compound	space group	case	method	lowest optical phonon at the zone centre (negative if imaginary) [cm⁻¹]
ZnCd₂SeTe₂	I4̄m2, No. 119	applied [001]–[100] shear of +2.4%	DFT (r2SCAN)	40.64